DFT results

Formula & Symmetry & Case & Theory & Surface energy [J/m^2] \\
\hline
Bi₂LaMg₂(101̄2) & P3̄m1, trigonal & - & r²SCAN & 0.4 \\
TiGeSb & P4/nmm & (112) surface & r²SCAN & 1.2 \\
LiP₃Si₂(133̄) & Cc, monoclinic & - & r²SCAN & 0.8 \\
Ba₃In₂Pd(001) & Pnma, orthorhombic & - & r²SCAN & 0.5 \\